First-principles data

Q: What does CCSD(T)//ωB97X-D3(BJ) give for the gas-phase dissociative ionization e⁻ + RuMeCl → RuCl + CH3⁺ + 2 e⁻ (remark: not checked against measurements; a ground state's spin is unsure)?
A: The thermochemical threshold energy at 0 K is 12.15 eV.

Q: What does B2GP-PLYP-D3(BJ)//ωB97X-D3(BJ) give for TiF₃⁺ formation from gas-phase TiF₄ (e⁻ + TiF₄ → TiF₃⁺ + F + 2e⁻) (remark: not checked against measurements)?
A: The thermochemical threshold energy at 0 K is 15.06 eV.

Q: What does ωB97M-V//ωB97X-D3(BJ) give for the gas-phase DEA reaction WSF₄ + e⁻ → WSF₃ + F⁻ (remark: not checked against measurements)?
A: The thermochemical threshold energy at 0 K is 1.98 eV.

Q: What does PBE0-D3(BJ)//ωB97X-D3(BJ) give for the gas-phase ion-pair formation e⁻ + ZrF3(OH) → ZrF3⁺ + OH⁻ + e⁻ (remark: not checked against measurements)?
A: The thermochemical threshold energy at 0 K is 11.73 eV.

Task: estimate the PBE0-D3(BJ)//ωB97X-D3(BJ) result for the reaction CH₃CO(g) + e⁻ → CO(g) + CH₃⁺(g) + 2e⁻ (parent molecule: acetyl radical) (remark: not checked against measurements).
Answer: thermochemical threshold energy at 0 K 10.76 eV

Task: estimate the ωB97M-V//ωB97X-D3(BJ) result for the gas-phase DEA channel ZnCl₂(OH₂) + e⁻ → ZnCl₂⁻ + H₂O (remark: not checked against measurements).
Answer: thermochemical threshold energy at 0 K -0.55 eV

Task: estimate the ωB97M-V//ωB97X-D3(BJ) result for the gas-phase ion-pair formation e⁻ + Nb(NtBu)H2 → NbH2⁻ + NtBu⁺ (rearranged) + e⁻ (remark: not checked against measurements; unsure, as CCSD(T) disagrees; the double hybrid and the other functionals disagree).
Answer: thermochemical threshold energy at 0 K 10.58 eV

Task: estimate the ωB97M-V//ωB97X-D3(BJ) result for the gas-phase dissociative ionization e⁻ + AlMe2(nBu) → AlMe2 + nBu⁺ (rearranged) + 2 e⁻ (remark: not checked against measurements).
Answer: thermochemical threshold energy at 0 K 10.41 eV

Q: What does B2GP-PLYP-D3(BJ)//ωB97X-D3(BJ) give for GaCl₂⁻ formation by electron attachment to gas-phase GaCl₂Br with loss of a neutral bromine atom (remark: not checked against measurements)?
A: The thermochemical threshold energy at 0 K is 0.52 eV.

Q: What does CCSD(T)//ωB97X-D3(BJ) give for electron-impact ion-pair formation from gas-phase AgCl(NH₃) producing AgCl⁻ and NH₃⁺ (remark: not checked against measurements)?
A: The thermochemical threshold energy at 0 K is 9.90 eV.

Q: What does r2SCAN-D4//ωB97X-D3(BJ) give for dissociative electron ionisation of an isolated Ir(CO)(NO) molecule into Ir(NO)⁺, neutral CO and 2 outgoing electrons (remark: not checked against measurements; includes a large, rough spin-orbit shift)?
A: The thermochemical threshold energy at 0 K is 11.22 eV.

Task: estimate the ωB97M-V//ωB97X-D3(BJ) result for the gas-phase dissociative ionization e⁻ + dmp → (CH3)2NCH2CHCH2 + H⁺ + 2 e⁻ (parent molecule: 3-dimethylaminopropyl radical) (remark: not checked against measurements).
Answer: thermochemical threshold energy at 0 K 14.85 eV